First-principles data

Q: What does RPBE//r²SCAN+rVV10 give for the reaction Hf* + 4 F* + TMEDA(g) → Hf vacancy + HfF4(TMEDA)(g) (TMEDA = tetramethylethylenediamine) at a top Hf atom (originally bonded to already come out onto the surface, 6.3 Å from its site, and has 6 F) on fluorinated (-111) surface of monoclinic HfO2 with 18.3 F atoms per nm² (after surface restructuring, in a cell of 1.31 nm²) (remark: not checked against measurements; the surface has many rebuilt forms, and lower ones may exist; the surface is metastable, as it has a lower form)?
A: The overall reaction energy per atom removed is 0.05 eV.

Task: estimate the r²SCAN+rVV10 result for the reaction Al* + 3 F* + 3 HI(g) → Al vacancy + AlI3(g) + 3 HF(g) at a top Al atom (originally bonded to 5 F) on α-AlF3(01-12) at its fivefold site (1.92 nm² cell) (remark: this method missed its lab check on which materials etch).
Answer: overall reaction energy per atom removed 6.65 eV

Q: What does r²SCAN+rVV10 give for the etch reaction ZnO(s) + 2 HCl(g) + PEt3(g) → ZnCl2(PEt3)(g) + H2O(g) of bulk crystalline ZnO in P63mc?
A: The overall reaction energy per atom removed is -1.17 eV.

Task: estimate the r²SCAN+rVV10 result for the reaction Zr* + 4 F* + 2 Hacac(g) → Zr vacancy + ZrF2(acac)2(g) + 2 HF(g) at a top Zr atom (originally bonded to 6 F) on beta-ZrF4 (-111) (cell area 1.80 nm²) (remark: this method missed its lab check on which materials etch).
Answer: overall reaction energy per atom removed 2.31 eV

Q: What does HSE06-D3(BJ)//r²SCAN+rVV10 give for the etch reaction CoCl2(s) + pyridine(g) → CoCl2(py)(g) (py = pyridine) of bulk crystalline CoCl2 in R-3m (remark: only r2SCAN+rVV10 has a lab check's verdict)?
A: The overall reaction energy per atom removed is 0.97 eV.

Q: What does rev-vdW-DF2//r²SCAN+rVV10 give for the reaction Al* + 3 F* + 2 Hhfac(g) → Al vacancy + AlF(hfac)2(g) + 2 HF(g) at a top Al atom (originally bonded to 2 O and 2 F) on a-Al2O3 with 7.2 F/nm² (cell area 1.11 nm²) (remark: r2SCAN+rVV10 missed its lab check on which materials etch; one patch of a glass that a learned potential made; the surface is metastable, as it has a lower form)?
A: The overall reaction energy per atom removed is 1.93 eV.

Q: What does rev-vdW-DF2//r²SCAN+rVV10 give for the reaction Ca* + 2 F* + 2 Al(CH3)3(g) → Ca vacancy + Ca(CH3)2(g) + 2 AlF(CH3)2(g) at a top Ca atom (originally bonded to 7 F) on CaF2 surface with (111) orientation (cell area 1.52 nm²) (remark: r2SCAN+rVV10 missed its lab check on which materials etch)?
A: The overall reaction energy per atom removed is 7.19 eV.

Task: estimate the r²SCAN+rVV10 result for the reaction Sc* + 3 F* + 2 HBr(g) → Sc vacancy + ScFBr2(g) + 2 HF(g) at a top Sc atom (originally bonded to 5 F) on ScF3(100) at its fivefold site (cell area 1.62 nm²) (remark: this method missed its lab check on which materials etch; the vacancy's form may be peculiar to r2SCAN+rVV10).
Answer: overall reaction energy per atom removed 5.57 eV

Q: What does ωB97M-V//r²SCAN+rVV10 give for the etch reaction MgO(s) + 2 HCl(g) + 2 PMe3(g) → MgCl2(PMe3)2(g) + H2O(g) of bulk crystalline MgO in Fm-3m (remark: only r2SCAN+rVV10 has a lab check's verdict)?
A: The overall reaction energy per atom removed is -0.55 eV.

Task: estimate the RPBE//r²SCAN+rVV10 result for the reaction Ru* + 3 Hhfac(g) → Ru(hfac)3(g) + 1.5 H2(g) at the added Ru atom (originally bonded to 3 Ru) on Ru(0001) with an adatom (1.57 nm² cell) (remark: not checked against measurements; its electronic state is in doubt).
Answer: overall reaction energy per atom removed -0.31 eV

Task: estimate the rev-vdW-DF2//r²SCAN+rVV10 result for the reaction Hf* + 4 F* + NH3(g) → Hf vacancy + HfF4(NH3)(g) at a top Hf atom (originally bonded to 6 F) on HfF4 surface with (100) orientation (cell area 1.52 nm²) (remark: not checked against measurements).
Answer: overall reaction energy per atom removed 1.70 eV

Task: estimate the rev-vdW-DF2//r²SCAN+rVV10 result for the reaction Zr* + 4 F* + 2 C2H6(g) → Zr vacancy + ZrF2(C2H5)2(g) + 2 HF(g) at a top Zr atom (originally bonded to already come out onto the surface, 6.4 Å from its site, and has 6 F) on fluorinated (-111) surface of monoclinic ZrO2 with 18.0 F atoms per nm² (after surface restructuring, in a cell of 1.33 nm²) (remark: r2SCAN+rVV10 missed its lab check on which materials etch; the surface has many rebuilt forms, and lower ones may exist; the surface is metastable, as it has a lower form).
Answer: overall reaction energy per atom removed 6.91 eV